Ga4AlAs5 (I-4) (+1% biaxial strain in the (001) plane) was studied in LDA, where its volume per atom equals 22 Å³/atom.